Calculated properties

compound & space group & system & functional & remark & result \\
\hline
alpha-quartz SiO2 & P3221 & Ge on Si's site next to Hf on Si's site, charge -1, spin 1/2, about C1 symmetry, nucleus: Si with 4 O at 1.59 to 1.63 Å, 3.08 Å from the atom with the most spin & PBEsol on HSE06 geometries & a lower, rearranged state exists & N↑ − N↓ in the atom's Voronoi cell 0.005 electrons \\
adsorbate-free InAs(110) & - & etch step *In + *AsH2 + HF(g) → *In-F + AsH3(g) (HF turning AsH2 into AsH3; once the site has reacted with 2 HF), 1.57 nm² surface cell & HSE06-D3(BJ)//r2SCAN+rVV10 & not checked against measurements & E_ads of the reactant (negative if bound) -0.61 eV; overall reaction energy (isolated reactants to isolated products) 0.87 eV; reaction energy from separated reactants to separated products at the most favorable site found 0.78 eV; reaction energy from separated reactants to adsorbed products -0.27 eV; desorption energy of the gas-phase product 1.14 eV \\
reaction MoCp2Cl2(g) + 6 H2(g) → Mo(s) + 5 C2H4(g) + 2 HCl(g) & - & - & ωB97M(2) with measured sublimation enthalpies & the same calculation in ωB97M-V missed its lab check & reaction enthalpy ΔH at T = 298 K 1.14 eV \\
gas-phase ligand exchange via proton transfer Ti(CH₃)Cl₃ + HN(CH₃)₂ → Ti(N(CH₃)₂)(CH₃)Cl₂ + HCl & - & - & transition-state theory with Eckart tunneling on PBE0-D3(BJ)//ωB97X-D3(BJ) & the same calculation in ωB97M-V missed its lab check on rates & log10 k at 100 °C (high-pressure limit, k in cm³ molecule⁻¹ s⁻¹) -19.9; log10 k at 200 °C (high-pressure limit, k in cm³ molecule⁻¹ s⁻¹) -18.7; log10 k at 300 °C (high-pressure limit, k in cm³ molecule⁻¹ s⁻¹) -17.9; log10 k at 400 °C (high-pressure limit, k in cm³ molecule⁻¹ s⁻¹) -17.3 \\
ZrHfO₄ & Pc, No. 7 & complex formed by an Al-for-Hf substitution and a N-for-O substitution, polar orthorhombic phase, Hf and Zr in alternate (001) planes, charge +3, spin 1/2, on the O site with 2 Hf and 1 Zr at a mean 2.11 Å, about C1 symmetry, nucleus: O with 1 Al at 1.89 Å, 1 Hf at 2.15 Å and 2 Zr at 2.23 to 2.28 Å, 2.61 Å from the atom with the most spin & DFT-HSE06 & - & principal component of A(¹⁷O) with the smallest absolute value 1.03 MHz; ¹⁷O principal hyperfine coupling constant (middle by magnitude) 1.26 MHz; largest-magnitude principal value of the ¹⁷O hyperfine tensor -4.75 MHz; core-polarisation term of the isotropic ¹⁷O HFCC 1.27 MHz \\
beta-Ga₂O₃ & - & complex formed by a Ca-for-Ga substitution and a Zr-for-Ga substitution, charge +1, spin 1/2, on the Ga site with 6 O at a mean 2.00 Å and the Ga site with 6 O at a mean 2.00 Å, about C1 symmetry, nucleus: Ca with 6 O at 2.15 to 2.31 Å, part of the defect, 2.29 Å from the atom with the most spin & DFT-HSE06 & the isotropic part lacks core polarization & ⁴³Ca Fermi contact coupling 2.35 MHz; anisotropic ⁴³Ca hyperfine constant b (A∥ = a + 2b) -0.42 MHz \\
(1̄11)-oriented monoclinic HfO₂ after surface hydroxylation (2.3 × 10¹⁴ terminal and 2.3 × 10¹⁴ bridging OH groups/cm²) & - & O atom (in C7H12NOZr; bonded to H and Zr, and to Hf of the surface) of the adsorbed product of the step O-Zr(C5H5)(NMe2)2* + H2O → O-Zr(C5H5)(NMe2)(OH)* + HNMe2 (earlier: ZrCp(NMe2)3 binds at O-H and loses NMe2 as HNMe2), at a coverage of 0.76/nm² & HSE06 ΔSCF on r2SCAN+rVV10 geometries & its lab check passed, but had no case like this; the product may have lower forms & O 1s BE (vs. E_vac of the adsorbate-free surface, one-point calibration to experiment) 537.19 eV; O 1s binding energy shift relative to the substrate peak 2.00 eV \\
ZB BeO containing 33.3% zinc (cation basis) & - & 0 GPa, Be₃₂Zn₁₆O₄₈ quasirandom supercell, single configuration & HSE06 on r2SCAN+rVV10 geometries & not checked against measurements & total energy relative to the wurtzite structure 3.0 meV per formula unit \\